Calculated properties

* SrCoF6 (space group R-3m): DFT-PBEsol total magnetic moment per atom 0.12 μB/atom
* Cs2UI6 (space group P-3m1): DFT-HSE06 calculated energy band gap 2.55 eV